Calculated properties

When a calcium–fluorine divacancy (v_{Ca}–v_{F}) in calcium fluoride (CaF2) (No. 225) (most favourable atomic arrangement for each defect charge) is calculated with r2SCAN meta-GGA (remark: not checked against measurements), the transition level above valence band (-1/-2) is 7.74 eV, the pressure coefficient of the transition level's height above the valence band (-1/-2) is 50 meV/GPa and the pressure coefficient of the transition level's depth below the conduction band (-1/-2) is 17 meV/GPa.

When substitutional Se on the Sn site in freestanding 1T-SnSe2 monolayer is calculated with r2SCAN+rVV10 (remark: the carrier is lower when delocalised; one charge is never the lowest in HSE06 (negative U); an unsure charge correction; such values missed their lab check), the transition level above valence band (+2/+1) is 0.05 eV, the transition level below conduction band (+2/+1) is 1.06 eV and the transition level relative to the vacuum level (+2/+1) is -6.29 eV.

We ran DD-r2SCAN on Y on Si's site in α-quartz SiO2 (P3221) (in its lowest form at each charge) (remark: not checked against measurements) and found that its transition level above valence band (0/-1) is 3.46 eV, its pressure coefficient of the transition level's height above the valence band (0/-1) is 66 meV/GPa and its pressure coefficient of the transition level's depth below the conduction band (0/-1) is 63 meV/GPa.

When an adatom of Al on free-standing monolayer PdSe2 (pentagonal) is calculated with r2SCAN+rVV10+SOC (remark: such values missed their lab check), the transition level above valence band (+1/0) is 0.46 eV, the transition level below conduction band (+1/0) is 1.14 eV, the transition level relative to the vacuum level (+1/0) is -5.14 eV, the transition level above valence band (0/-1) is 1.10 eV, the transition level below conduction band (0/-1) is 0.51 eV and the transition level relative to the vacuum level (0/-1) is -4.51 eV.

We ran HSE06 hybrid DFT on O on S's site in free-standing monolayer SnS (puckered) (remark: the defect holds the carrier little better than the perfect sheet does; an unsure charge correction; such values missed their lab check) and found that its transition level above valence band (+2/0) is 0.00 eV, its transition level below conduction band (+2/0) is 2.24 eV and its transition level relative to the vacuum level (+2/0) is -5.21 eV.

We ran rev-vdW-DF2 on an in-plane Se divacancy in free-standing puckered monolayer SnSe (remark: one charge is never the lowest in HSE06 (negative U); an unsure charge correction; such values missed their lab check) and found that its transition level above valence band (-1/-2) is 0.90 eV, its transition level below conduction band (-1/-2) is 0.11 eV and its transition level relative to the vacuum level (-1/-2) is -3.63 eV.

When interstitial Ta in Si2ON2 (Cmc21) is calculated with HSE06 hybrid DFT (remark: a lower state may be missing; spin-orbit coupling matters here, and is left out; less sure for a partly filled d or f shell; the host's gap may be too narrow; this method missed its lab check), the transition level above valence band (-2/-3) is 5.96 eV and the transition level below conduction band (-2/-3) is 0.63 eV.

When interstitial Ge (Ge_{i}) in diamond cubic silicon (total magnetic moment 1 μB for q = +1 and 0 μB for q = 0, metastable configuration at q = +1) is calculated with HISS (remark: one charge is never the lowest (negative U); this method missed its lab check), the transition level above valence band (+1/0) is 0.52 eV and the transition level below conduction band (+1/0) is 0.90 eV.

When Mo on Al's site in GaAl3P4 (P-43m) (an ordered alloy) is calculated with G0W0 from r2SCAN + r2SCAN relaxation energies (remark: less sure for a partly filled d or f shell; not converged with the cell's size; not checked against measurements), the transition level above valence band (0/-1) is 2.25 eV.

When a Ti-for-Ge substitution (Ti_{Ge}) in rutile germanium dioxide (most favourable atomic arrangement for each defect charge) is calculated with r2SCAN meta-GGA (remark: one charge would lose its carrier to a band; not checked against measurements), the transition level above valence band (0/-1) is 2.95 eV, the pressure coefficient of the transition level's height above the valence band (0/-1) is 18 meV/GPa and the pressure coefficient of the transition level's depth below the conduction band (0/-1) is 34 meV/GPa.

When a Nb-for-Zr substitution (Nb_{Zr}) in ferroelectric orthorhombic zirconia is calculated with DD-RSH-CAM (remark: less sure for a partly filled d or f shell; this method missed its lab check), the transition level above valence band (+1/0) is 4.40 eV, the transition level below conduction band (+1/0) is 2.07 eV, the transition level above valence band (0/-1) is 4.89 eV and the transition level below conduction band (0/-1) is 1.57 eV.

We ran dielectric-dependent range-separated hybrid r2SCAN on interstitial Si inside the layer in free-standing monolayer 2H-MoSe2 (remark: the same atoms are lower as another defect; such values missed their lab check) and found that its transition level above valence band (+1/0) is 0.16 eV, its transition level below conduction band (+1/0) is 2.28 eV and its transition level relative to the vacuum level (+1/0) is -5.83 eV.